Calculated properties

compound, symmetry, system, functional, density of states within about 0.2 eV of the Fermi energy [states/eV per atom]
Bi4 Ga4 Hg1 Te1, R3m, on the lattice of HgGa4Sb4Te, vdW-DF-cx, 0.069